{"compound": "the reaction RuCl2(CO)3* + BH2* → RuCl(CO)3* + BH2Cl* on Ru(0001)", "method": "rev-vdW-DF2", "remark": "this method missed its lab check; only an estimate, as no saddle converged", "ΔE‡ from the separately adsorbed reactants [eV]": 0.48}